* ordered Ta<sub>0.5</sub>Nb<sub>0.5</sub>C (R-3m), +3.6% equibiaxial strain in (0001), other strain components zero: DFT-LDA electronic DOS in a window of about ±0.2 eV centered on the Fermi energy 0.381 states/eV per atom, Fermi-surface average of v<sub>F</sub> 6.746 10⁵ m/s